| Crystal | Space group | System | Method | Bulk modulus B0 [GPa] | measured |
|---|---|---|---|---|---|
| LaBiGa2O6 | Imm2 | - | DFT-PBEsol | 170 | - |
| Hf2VMoGa2 | P-4m2 | - | PET-OMat-S (machine-learned potential) | 148 | - |
| zinc-blende BeS | F-43m | at 4.5 GPa | AFQMC | 118 | BeS (F-43m) at ambient pressure: bulk modulus 105 GPa |
| MgPbSn₂Te₄ | P2/m, #10 | - | DFT-PBEsol | 47 | - |
| In₃Al₂P₃As₂ | R3m, #160 | - | DFT-PBEsol | 69 | - |
| CaAuO₂ | C2/m, #12 | - | MACE-MPA-0 (machine-learned potential) | 76 | - |
| Ag₂HfSe₃ | Imm2, #44 | - | DFT-PBEsol | 53 | - |
| ordered Hf₀.₅Zr₀.₅B₂ | Pmma, #51 | superlattice with 2/2 periodicity | PET-MAD-S 1.6 (machine-learned potential) | 193 | - |
| Pd2P4SO11 | P2 | - | DFT-PBEsol | 32 | - |
| ZrPdTe₄ | P3̄m1, #164 | - | PET-OMat-S (machine-learned potential) | 30 | - |
| Nb₂WAu₂ | I4/mmm, #139 | - | DFT-PBEsol | 222 | - |
| Mg₂AsN₃ | Cmc2₁, #36 | - | DFT-PBEsol | 135 | - |